Simulation summary

We ran r2SCAN+rVV10 on the reaction Si-C + H2 → Si-H + H-C of one molecule with one Si-C bond in amorphous SiBCN with 8 at.% H (Si28B24N54C8H10 model) (at one 1.82 Å bond picked for a low transition state, with the attacked Si bonded to 3 N and 1 C, and the leaving C to 1 B and 2 Si at angles of 106° and 133° to the bond, in the product) (remark: the glass is a bond-switching model; other bonds change too; the attacked bond doesn't fully break) and found that its r(Si_attacked–C_leaving) is 1.98 Å, its Si(attacked)–H(attacking, from the molecule) distance is 1.55 Å, its attacking hydrogen–transferred hydrogen separation is 2.27 Å and its interatomic distance between the departing C and the migrating H is 1.11 Å.

When the reaction Si-C + NH3 → Si-NH2 + H-C of one molecule with one Si-C bond in hybrid organosilica glass (SiCOH) with CH2 substituted for one in four bridging oxygens (simulation cell Si32C16O48H32) (at one 1.86 Å bond picked for a low transition state, with the attacked Si bonded to 2 O and 2 C, and the leaving C to 2 H and 2 Si at angles of 105°, 106° and 126° to the bond, with the molecule beside it, before it reacts) is calculated with r2SCAN+rVV10 (remark: the glass is a bond-switching model), the r(Si_attacked–C_leaving) is 1.86 Å, the distance between the attacked Si and the N of the molecule is 4.93 Å, the d(N_molecule–H_transferred) is 1.02 Å and the interatomic distance between the departing C and the migrating H is 3.65 Å.

We ran r2SCAN+rVV10 on the reaction Si-CH3 + NH3 → Si-NH2 + CH4 of one molecule with one Si-CH3 bond in porous organosilicate glass (SiCOH) with two methyl groups to three Si (modelled as Si27C18O45H54) (at one 1.84 Å bond picked for a low transition state, with the attacked Si bonded to 3 O and 1 C, and the leaving C to 3 H and 1 Si at angles of 109°, 112° and 112° to the bond, with the molecule beside it, before it reacts) (remark: the glass is a bond-switching model) and found that its r(Si_attacked–C_leaving) is 1.84 Å, its distance between the attacked Si and the N of the molecule is 4.03 Å, its d(N_molecule–H_transferred) is 1.02 Å and its interatomic distance between the departing C and the migrating H is 4.62 Å.

We ran r2SCAN+rVV10 on the reaction Si-C + H2 → Si-H + H-C of one molecule with one Si-C bond in amorphous SiOCN with 11 at.% H (Si40O40N18C10H14 model) (at one 1.98 Å bond picked for a low transition state, with the attacked Si bonded to 2 O, 1 N and 1 C, and the leaving C to 2 H and 2 Si at angles of 97°, 109° and 140° to the bond, with the molecule beside it, before it reacts) (remark: the glass is a bond-switching model) and found that its r(Si_attacked–C_leaving) is 1.98 Å, its Si(attacked)–H(attacking, from the molecule) distance is 5.55 Å, its attacking hydrogen–transferred hydrogen separation is 0.75 Å and its interatomic distance between the departing C and the migrating H is 5.08 Å.